{"compound": "ZnTe", "space_group": "F-43m", "system": "cleavage on the (111) plane, cut between atomic planes 2.65 Å apart, with Zn outermost on one side and Te on the other", "method": "r2SCAN+rVV10 on r2SCAN geometries", "remark": "not checked against measurements", "peak cohesive stress in unrelaxed cleavage, approximated by the stress at r2SCAN's peak-stress opening [GPa]": 10.8}